Simulation summary

r2SCAN gives O interstitial in amorphous InGaZnO4 (at a site where it rests at charge 0 as a peroxide ion, with O bonded to In at 2.24 Å, In at 2.25 Å, In at 2.30 Å, and O bonded to Ga at 2.09 Å, Ga at 2.32 Å) (remark: a learned potential made the glass; not checked against measurements, and a related check on crystals missed; the RPA puts such levels lower in energy; one site in one model) a transition level below conduction band (0/-2) of 0.81 eV.